DFT results

## chlorinated rutile TiO2(110), with 2.6 terminal Cl and 2.6 bridging Cl per nm², recoil ejection of TiCl from the surface, kick along the outward normal to the group TiCl as a whole, which has 5 Ti-O bonds to the surface and whose Ti lies 2.21 Å below the highest atom, 1.15 nm² cell at 0 K, one trajectory after a recoil of 23.34 eV
r2SCAN molecular dynamics results
maximum attractive force on the departing TiCl: 9.31 eV/Å
upward displacement of the TiCl at maximum restoring force: 1.70 angstrom
θ of ejected TiCl (from the normal, on clearing the surface): 16 deg
in-plane centre-of-mass kinetic energy of the TiCl group as it comes free: 0.14 eV
rotation-vibration kinetic energy of the TiCl fragment as it breaks free of the surface: 0.06 eV
kinetic energy of the substrate when the TiCl group clears the surface: 3.68 eV